Calculated properties

Calculations on monoclinic AlCoLi2O4 [C2/m, no. 12] with r2SCAN+U yield a volume of 8.0 Å³/atom. With r²SCAN, we obtain for La5Ir2Zn5 [C2/m] an interband ε2 (0.5 eV) of 100, an interband ε2 (0.75 eV) of 59, an interband ε2 (1 eV) of 44, an interband ε2 (1.25 eV) of 29, an interband ε2 (1.5 eV) of 19 and an interband ε2 (2 eV) of 12. With r²SCAN, we obtain for monoclinic Pb2SiS4 (lead thiosilicate) [P2_1/c, no. 14] a field gradient Vzz (Si) of -0.66 ×10²¹ V/m² and a field gradient's asymmetry (Si) of 0.41. With r²SCAN, we obtain for cubic AlCuHfPd [F-43m, no. 216] an energy of formation of -0.60 eV/atom. With r²SCAN, we obtain for RuRh4In5 [P4/mmm] a bulk modulus of 174 GPa. With r2SCAN+rVV10, we obtain for orthorhombic C5H5NO4S [P2_12_12_1, no. 19] a mean electron mass of 14.00 m_e. With r²SCAN, we obtain for AgZnAl [P3m1] an interband ε2 (3 eV) of 9.3 and an interband ε2 (5 eV) of 2.1. Calculations on tetragonal AuF5Rb2 [P4/mmm, no. 123] with r²SCAN yield an electron mass (in the ab plane) of 1.7 m_e.